DFT results

Crystal & Symmetry & Functional & Remark & Result \\
\hline
Mg3Rh4Al & P4/mmm & DFT-r2SCAN & - & spectral reflectance R(λ) at 450 nm 51 %; spectral reflectance R(λ) at 550 nm 54 %; spectral reflectance R(λ) at 633 nm 58 %; spectral reflectance R(λ) at 650 nm 59 % \\
TaMo & Cmmm & DFT-r2SCAN & - & C44 104 GPa; C55 95.8 GPa; C66 38.6 GPa \\
Y6Ru2In & Immm & DFT-r2SCAN & - & colour parameter L* 79; a* value -2; b* value 1; CIELAB chroma C* 2 \\
Tb$_{3}$Os & Pnma & DFT-r2SCAN & - & interband part of Im ε(ω) at a photon energy of 0.5 eV 68; interband part of Im ε(ω) at a photon energy of 0.75 eV 49; interband part of Im ε(ω) at a photon energy of 1 eV 40; interband part of Im ε(ω) at a photon energy of 1.25 eV 26; interband part of Im ε(ω) at a photon energy of 1.5 eV 20; interband part of Im ε(ω) at a photon energy of 2 eV 21 \\
BaPtAuSn$_{2}$ & P4/nmm & DFT-r2SCAN & - & colour parameter L* 81; a* value -1; b* value 12; CIELAB chroma C* 12 \\
Ni$_{2}$HfTe$_{3}$ & P2$_{1}$/m & DFT-HSE06 & - & calculated band gap 0.00 eV \\
PrSmO$_{2}$Cl$_{2}$ & P4mm & DFT-r2SCAN & - & hole effective mass m$_{h}$* in the (001) plane 1.8 m_e; m$_{h}$* along c 7.2 m_e \\
TaNbWMo & P4mm & DFT-r2SCAN & metallic, and in good metals electrons carry most of the heat & Wiedemann–Franz estimate of κ$_{e}$ at T = 300 K 150 W m-1 K-1; ratio of bulk to shear moduli (K/G) 3.02; longitudinal sound velocity 5.04 km/s; S-wave velocity V$_{S}$ 2.42 km/s; mean acoustic wave velocity 2.72 km/s; Debye temperature 316 K; κ$_{ph}$,min 0.84 W m-1 K-1 \\